Relaxed structures from a DFT study of CHOH adsorbed on Mo(110) precovered with 7.1 CO per nm²

They can include metastable forms and reference structures, such as a clean host or a free molecule. Learned potentials proposed many of the starting structures, and made any amorphous part.

A slab (C9H2Mo64O9), relaxed in rev-vdW-DF2 with the first 32 atoms held:
84
Lattice="10.9074 0 0 -3.6358 10.2836 0 0 0 22.5" pbc="T T F"
Mo 0 0 6
Mo 2.727 0 6
Mo 5.454 0 6
Mo 8.181 0 6
Mo -0.909 2.571 6
Mo 1.818 2.571 6
Mo 4.545 2.571 6
Mo 7.272 2.571 6
Mo -1.818 5.142 6
Mo 0.909 5.142 6
Mo 3.636 5.142 6
Mo 6.363 5.142 6
Mo -2.727 7.713 6
Mo 0 7.713 6
Mo 2.727 7.713 6
Mo 5.454 7.713 6
Mo 0.909 1.285 8.226
Mo 3.636 1.285 8.226
Mo 6.363 1.285 8.226
Mo 9.089 1.285 8.226
Mo 0 3.856 8.226
Mo 2.727 3.856 8.226
Mo 5.454 3.856 8.226
Mo 8.181 3.856 8.226
Mo -0.909 6.427 8.226
Mo 1.818 6.427 8.226
Mo 4.545 6.427 8.226
Mo 7.272 6.427 8.226
Mo -1.818 8.998 8.226
Mo 0.909 8.998 8.226
Mo 3.636 8.998 8.226
Mo 6.363 8.998 8.226
Mo 0.004 0.021 10.434
Mo 5.458 0.008 10.435
Mo 1.819 2.576 10.438
Mo 4.51 2.552 10.441
Mo 6.392 5.154 10.442
Mo -0.031 7.697 10.422
Mo 5.429 7.689 10.434
Mo -0.9 2.592 10.477
Mo 7.25 2.559 10.472
Mo 0.934 5.146 10.476
Mo 3.654 5.132 10.479
Mo 9.091 5.127 10.488
Mo 2.706 7.73 10.487
Mo 8.163 7.736 10.499
Mo 4.558 10.249 10.475
Mo -0.907 10.273 10.499
Mo 0.928 1.296 12.623
Mo 3.628 1.324 12.613
Mo 6.374 1.281 12.606
Mo -0.926 6.422 12.632
Mo 7.244 6.435 12.621
Mo 1.828 6.454 12.617
Mo 4.546 6.464 12.609
Mo -1.816 8.957 12.643
Mo 3.627 8.986 12.618
Mo 9.065 1.283 12.689
Mo 0.044 3.829 12.669
Mo 2.756 3.918 12.693
Mo 8.217 3.865 12.713
Mo 0.901 9.008 12.74
Mo 5.488 3.86 12.786
Mo 6.371 9.017 12.81
C -1.33 4.697 14.158
C 5.271 8.041 14.222
C -3.585 10.175 14.151
C 4.575 2.77 14.253
C 6.39 4.931 14.26
C -0.173 8.099 14.259
C 1.942 9.814 14.292
C 8.242 1.843 14.433
C 2.315 4.886 14.422
H -1.602 5.552 14.811
O -0.336 3.893 14.865
O 0.595 0.581 14.997
H -0.75 3.081 15.228
O 4.814 7.638 15.247
O 4.246 2.29 15.291
O 6.722 5.41 15.299
O -0.475 7.856 15.382
O 2.317 10.088 15.377
O 2.14 5.368 15.473
O 7.963 2.076 15.551

A slab (C9H2Mo64O9), relaxed in rev-vdW-DF2 with the first 32 atoms held:
84
Lattice="10.9074 0 0 -3.6358 10.2836 0 0 0 22.5" pbc="T T F"
Mo 0 0 6
Mo 2.727 0 6
Mo 5.454 0 6
Mo 8.181 0 6
Mo -0.909 2.571 6
Mo 1.818 2.571 6
Mo 4.545 2.571 6
Mo 7.272 2.571 6
Mo -1.818 5.142 6
Mo 0.909 5.142 6
Mo 3.636 5.142 6
Mo 6.363 5.142 6
Mo -2.727 7.713 6
Mo 0 7.713 6
Mo 2.727 7.713 6
Mo 5.454 7.713 6
Mo 0.909 1.285 8.226
Mo 3.636 1.285 8.226
Mo 6.363 1.285 8.226
Mo 9.089 1.285 8.226
Mo 0 3.856 8.226
Mo 2.727 3.856 8.226
Mo 5.454 3.856 8.226
Mo 8.181 3.856 8.226
Mo -0.909 6.427 8.226
Mo 1.818 6.427 8.226
Mo 4.545 6.427 8.226
Mo 7.272 6.427 8.226
Mo -1.818 8.998 8.226
Mo 0.909 8.998 8.226
Mo 3.636 8.998 8.226
Mo 6.363 8.998 8.226
Mo 2.749 0.024 10.428
Mo 8.155 0.014 10.441
Mo -0.909 2.576 10.45
Mo 7.282 2.595 10.436
Mo 2.734 7.707 10.437
Mo 8.184 7.684 10.434
Mo 5.462 7.757 10.433
Mo 1.821 10.263 10.445
Mo 0.014 0.007 10.507
Mo 1.816 2.571 10.452
Mo 4.555 2.576 10.508
Mo 0.895 5.125 10.471
Mo 3.629 5.144 10.472
Mo 6.337 5.145 10.471
Mo -1.808 5.153 10.486
Mo 0.003 7.736 10.484
Mo 0.898 1.279 12.599
Mo 3.608 1.254 12.602
Mo 0.034 3.809 12.649
Mo 2.701 3.853 12.643
Mo 8.164 3.87 12.634
Mo 7.23 6.451 12.613
Mo 0.927 8.972 12.618
Mo 6.334 8.989 12.601
Mo 9.084 1.305 12.7
Mo 5.497 3.777 12.708
Mo -0.885 6.366 12.735
Mo 1.8 6.434 12.716
Mo 4.537 6.409 12.65
Mo 3.665 8.981 12.693
Mo 6.361 1.242 12.752
Mo -1.841 8.954 12.803
C 4.061 5.067 14.009
C 2.414 0.023 14.195
C -1.226 4.806 14.179
C -2.662 7.736 14.18
C 5.751 0.1 14.325
C 7.081 2.44 14.273
C 10.049 1.083 14.445
C 4.552 8.45 14.444
C 1.037 6.967 14.517
O 3.927 3.948 14.584
H 8.798 4.84 14.847
O -0.105 4.185 14.869
O 7.713 7.09 15.056
O 2.681 0.625 15.192
O 7.245 2.786 15.401
H -0.409 3.433 15.429
O 1.843 10.029 15.417
O 4.918 8.302 15.543
O 10.441 1.101 15.555
O 0.73 7.191 15.619

A slab (C9H2Mo64O9), relaxed in rev-vdW-DF2 with the first 32 atoms held:
84
Lattice="10.9074 0 0 -3.6358 10.2836 0 0 0 22.5" pbc="T T F"
Mo 0 0 6
Mo 2.727 0 6
Mo 5.454 0 6
Mo 8.181 0 6
Mo -0.909 2.571 6
Mo 1.818 2.571 6
Mo 4.545 2.571 6
Mo 7.272 2.571 6
Mo -1.818 5.142 6
Mo 0.909 5.142 6
Mo 3.636 5.142 6
Mo 6.363 5.142 6
Mo -2.727 7.713 6
Mo 0 7.713 6
Mo 2.727 7.713 6
Mo 5.454 7.713 6
Mo 0.909 1.285 8.226
Mo 3.636 1.285 8.226
Mo 6.363 1.285 8.226
Mo 9.089 1.285 8.226
Mo 0 3.856 8.226
Mo 2.727 3.856 8.226
Mo 5.454 3.856 8.226
Mo 8.181 3.856 8.226
Mo -0.909 6.427 8.226
Mo 1.818 6.427 8.226
Mo 4.545 6.427 8.226
Mo 7.272 6.427 8.226
Mo -1.818 8.998 8.226
Mo 0.909 8.998 8.226
Mo 3.636 8.998 8.226
Mo 6.363 8.998 8.226
Mo -0.002 0.024 10.424
Mo 1.814 2.578 10.436
Mo 4.506 2.558 10.431
Mo 6.394 5.153 10.44
Mo 5.435 7.686 10.43
Mo -0.904 2.595 10.474
Mo 7.247 2.558 10.46
Mo -1.812 5.133 10.489
Mo 0.938 5.142 10.472
Mo 3.657 5.131 10.471
Mo -0.02 7.705 10.455
Mo 2.705 7.734 10.488
Mo 8.161 7.734 10.499
Mo -0.903 10.266 10.488
Mo 1.812 10.278 10.457
Mo 4.558 10.252 10.475
Mo 0.918 1.284 12.602
Mo 3.635 1.309 12.602
Mo 6.368 1.297 12.587
Mo -0.94 6.4 12.62
Mo 1.83 6.442 12.618
Mo 7.248 6.441 12.625
Mo 4.557 6.479 12.605
Mo -1.825 8.936 12.623
Mo 3.628 9.002 12.612
Mo 9.037 1.291 12.686
Mo 0.048 3.825 12.656
Mo 2.759 3.912 12.702
Mo 5.481 3.861 12.748
Mo 8.206 3.868 12.721
Mo 0.895 9.002 12.807
Mo 6.369 9.032 12.805
C -1.324 4.687 14.14
C 10.779 0.025 14.156
C 4.58 2.798 14.255
C 6.432 4.839 14.264
C 5.481 7.924 14.262
C 8.07 1.742 14.399
C 1.998 8.37 14.393
C -0.242 9.654 14.366
C 2.277 4.787 14.47
H -1.486 5.625 14.736
O -0.371 3.867 14.868
O 0.326 0.752 15.02
H -0.787 3.026 15.158
O 4.345 2.383 15.341
O 6.744 5.217 15.345
O 5.136 7.497 15.314
O -0.677 9.876 15.434
O 7.691 1.894 15.504
O 2.386 8.178 15.482
O 2.104 5.161 15.56

A slab (C9H2Mo64O9), relaxed in rev-vdW-DF2 with the first 32 atoms held:
84
Lattice="10.9074 0 0 -3.6358 10.2836 0 0 0 22.5" pbc="T T F"
Mo 0 0 6
Mo 2.727 0 6
Mo 5.454 0 6
Mo 8.181 0 6
Mo -0.909 2.571 6
Mo 1.818 2.571 6
Mo 4.545 2.571 6
Mo 7.272 2.571 6
Mo -1.818 5.142 6
Mo 0.909 5.142 6
Mo 3.636 5.142 6
Mo 6.363 5.142 6
Mo -2.727 7.713 6
Mo 0 7.713 6
Mo 2.727 7.713 6
Mo 5.454 7.713 6
Mo 0.909 1.285 8.226
Mo 3.636 1.285 8.226
Mo 6.363 1.285 8.226
Mo 9.089 1.285 8.226
Mo 0 3.856 8.226
Mo 2.727 3.856 8.226
Mo 5.454 3.856 8.226
Mo 8.181 3.856 8.226
Mo -0.909 6.427 8.226
Mo 1.818 6.427 8.226
Mo 4.545 6.427 8.226
Mo 7.272 6.427 8.226
Mo -1.818 8.998 8.226
Mo 0.909 8.998 8.226
Mo 3.636 8.998 8.226
Mo 6.363 8.998 8.226
Mo 4.512 2.546 10.439
Mo -0.896 2.554 10.448
Mo 9.087 5.111 10.436
Mo 8.184 7.699 10.442
Mo 1.821 10.281 10.422
Mo 7.269 10.282 10.411
Mo 2.73 0 10.466
Mo 1.796 2.576 10.464
Mo 7.277 2.571 10.454
Mo 0.924 5.146 10.473
Mo 3.654 5.142 10.45
Mo 6.348 5.153 10.481
Mo -0.012 7.716 10.46
Mo 2.733 7.707 10.501
Mo 5.46 7.69 10.463
Mo 4.533 10.273 10.465
Mo 3.645 1.254 12.582
Mo 5.427 3.835 12.627
Mo 8.187 3.943 12.626
Mo 1.844 6.376 12.606
Mo 7.312 6.418 12.634
Mo 3.617 8.993 12.611
Mo 6.358 1.282 12.692
Mo 9.071 1.296 12.687
Mo 0.965 1.363 12.701
Mo -0.046 3.904 12.701
Mo 2.766 3.884 12.696
Mo -0.867 6.505 12.702
Mo -1.861 9.044 12.702
Mo 0.927 9.029 12.665
Mo 6.4 9.039 12.654
Mo 4.559 6.474 12.799
C 1.648 2.587 14.123
C -0.182 7.756 14.108
C 6.607 4.641 14.178
C 3.349 7.016 14.339
C 5.302 1.501 14.406
C 5.481 9.364 14.426
C 8.311 1.928 14.457
C -0.717 4.539 14.505
O 6.158 6.067 14.459
C -2.468 9.625 14.55
O 2.318 3.34 14.849
O 0.456 8.523 14.844
H 6.937 4.224 15.143
H 6.325 6.399 15.369
O 2.921 7.194 15.423
O 4.816 1.572 15.47
O 5.136 9.399 15.546
O 8.105 2.18 15.582
O -1.001 4.749 15.617
O -2.644 9.816 15.684
